DFT results

crystal & space group & case & functional & remark & result \\
\hline
θ-TaN(0001), with a full layer of NH in the places of the next N & - & Cl atom (in Cl3Hf; bonded to Hf; accepting an H bond from N; one of 3 alike) of the adsorbed product of the step N-H* + HfCl4 → N-HfCl3* + HCl, coverage 1.12 per nm² & PBEsol ΔSCF on r2SCAN+rVV10 geometries & its lab check passed, but had no case like this; an idealized termination; the slab is probably too thin, so it may be 0.4 eV off; the product may have lower forms & core-level Cl 2p3/2 binding energy (from the Fermi level, calibrated to one measured line) 198.11 eV \\
thermal ALD of iridium films on Ir(211) from Ir(CH2CHCH2)3, with NH3 as the second reactant & - & doses: 10 Pa for 2 s then 100 Pa for 10 s, with 5 s purges & a mean-field microkinetic model on r2SCAN+rVV10//rev-vdW-DF2 (worse than guessing on published processes) & this model missed its lab check; every site acts as a step edge in the model; the precursor already loosens a ligand as it lands; the model has no sink for the precursor's carbon, so any that stays limits growth; unlimited, CVD-like growth from an endless supply of gas, with solid C favoured & net Ir growth per cycle (100 °C) 16 atoms/nm²; net Ir growth per cycle (200 °C) 4000 atoms/nm²; net Ir growth per cycle (400 °C) 34 atoms/nm² \\
aqueous cleavage of the Hf-O bond of Hf(OH)3-OZr(OH)3 (a cluster model of doped or mixed HfO2) by acid hydrolysis with H3O⁺ & - & 1 M etchant, +3 explicit H2O, hydrolytic cleavage & ωB97M-V/C-PCM//B3LYP-D4 & this method missed its lab check; includes the metal's uptake of water; the metal may hold too few waters; forms with a further bridge, which can be much lower, were left out & Gibbs energy of the reactant complex relative to the separated reactants (25 °C) -133.4 kJ/mol; Gibbs energy of the transition state relative to the separated reactants (Hf-O breaks, 25 °C) -44.5 kJ/mol; Gibbs energy of the product complex relative to the separated reactants (25 °C) -119.2 kJ/mol \\
c-In2O3 & - & B(i) migration, path: the lowest for long-range travel, charge +3 & r²SCAN & a rival form or path lies close; not checked against measurements & lowest principal value of the saddle's elastic dipole less the ground state's orientation average (positive if it expands the crystal) -10.7 eV; middle principal value of the saddle's elastic dipole less the ground state's orientation average (positive if it expands the crystal) 0.0 eV; highest principal value of the saddle's elastic dipole less the ground state's orientation average (positive if it expands the crystal) 5.0 eV \\
ZnS & F-43m & 30° Shockley partial, Burgers vector 1/6⟨112⟩, line along ⟨110⟩, glide plane (111), core structure: glide set, unreconstructed, dipole array with cores 18 Å apart & HSE06 on r2SCAN geometries & not checked against measurements & line energy (core, elastic and stacking fault parts, mean of the S and Zn cores) 0.332 eV/Å \\
the gas-phase dissociative ionization e⁻ + GaCl2(dmae) → GaCl2 + dmae⁺ (rearranged) + 2 e⁻ & - & dmae: 2-dimethylaminoethoxo & ωB97M-V//ωB97X-D3(BJ) & not checked against measurements & thermochemical threshold energy at 0 K 9.61 eV \\
MoO2Br2 adsorbed on Mo(110) precovered with 7.1 CH3 per nm² & - & 1.12 nm² cell & RPBE//rev-vdW-DF2 & the same calculation in rev-vdW-DF2 missed its lab check on clean surfaces & adsorption energy (negative if bound) -0.48 eV \\
hydroxyl-covered (0001) face of alpha-Al2O3 bearing 15.3 bridged OH groups per square nanometre & - & Hf atom (in C6H17HfN2O; bonded to O and 2 N, and to 3 O of the surface) of the adsorbed product of the step O-Hf(NEtMe)3* + H2O → O-Hf(NEtMe)2(OH)* + HNEtMe (earlier: Hf(NEtMe)4 binds at O-H and loses NEtMe as HNEtMe), adsorbed at an areal density of 0.73/nm² & r2SCAN ΔSCF on r2SCAN+rVV10 geometries & not checked against measurements; the product may have lower forms; less sure for a transition metal in a compound & core-level Hf 4f7/2 binding-energy shift (relative to Hf bonded to 4 N in gaseous Hf(NEtMe)4) -0.62 eV; initial-state part of the Hf 4f7/2 shift (relative to Hf bonded to 4 N in gaseous Hf(NEtMe)4) -0.17 eV; final-state (screening) part of the Hf 4f7/2 shift (relative to Hf bonded to 4 N in gaseous Hf(NEtMe)4) -0.45 eV \\
GaN & - & iron-on-gallium substitution, charge 0, spin 5/2, about C3v symmetry, nucleus: Ga with 4 N at 1.95 Å, 3.18 Å from the atom with the most spin, mean of 3 alike & r2SCAN on HSE06 geometries & - & quadrupole coupling eQVzz/h of ⁶⁹Ga 2.38 MHz; net spin on the atom (in its Voronoi cell) 0.010 electrons \\
NiSi2 & Fm-3m, no. 225 & F substituting for Ni in an off-center position & PBEsol + defect scattering theory & not checked against measurements; the real crystal may never be dilute in its defects & residual resistivity in the dilute limit 29.4 μΩ cm per at.% \\
aqueous equilibrium [In(H2O)6]³⁺ + CN⁻ ⇌ [In(CN)(H2O)6]²⁺ & - & ligand, in any protonation state: cyanide & ωB97M-V/C-PCM//B3LYP-D4 with no outer waters & the same calculation in ωB97M-V/SMD missed its lab check & log10 of the binding constant at 25 °C 18.1 \\
wurtzite AlN & P63mc & N on Al's site, charge -1, spin 1/2, about Cs symmetry, nucleus: N with 4 Al at 1.80 to 2.22 Å, 2.7 Å from the atom with the most spin & HSE & - & net p spin on the atom (in its PAW sphere) 0.017 electrons \\